DFT results

1. the (40-45) twin boundary in WC-type TaN: r2SCAN (remark: not checked against measurements; a lower structure may exist) GBE 2.479 J m-2, excess volume per area, ΔV/A 0.50 Å
2. the Σ51 (551)[1-10] symmetric tilt grain boundary in rock-salt HfN: RPBE (remark: not checked against measurements; a lower structure may exist) grain boundary formation energy 1.572 J m-2
3. the (012) twin boundary in monoclinic HfO2: PBEsol (remark: not checked against measurements; a lower structure may exist; may depend on the cell's size; the boundary is a wide layer) grain boundary formation energy 1.559 J m-2
4. Σ59 (553)[1-10] symmetric tilt grain boundary in diamond-cubic Si: HSE06 (remark: not checked against measurements; may depend on the cell's size) grain boundary formation energy 0.432 J m-2